DFT results

At the r2SCAN+rVV10 level, the reaction O-SiH2(NEt2)* → O-SiH3* + EtN=CHMe (β-hydride elimination; following O-H* + SiH2(NEt2)2 → O-SiH2(NEt2)* + HNEt2; the grafted Si is bonded to one O of the surface) on amorphous SiO2 with 4.1 OH per nm² (1.45 nm² cell) (remark: one patch of a glass that a learned potential made) shows a Bader charge of reacting Si (TS) of 2.96 e, a Bader charge of reacting C (TS) of 0.46 e, a Bader charge of reacting N (TS) of -1.31 e and a Bader charge of reacting H (TS) of -0.45 e.